Calculated properties

Ag5BS4 [Pmmn, #59] / r2SCAN / mean Bader basin volume V_Bader of Ag: 19.1 Å³ / mean Bader basin volume V_Bader of B: 3.8 Å³ / mean Bader basin volume V_Bader of S: 21.4 Å³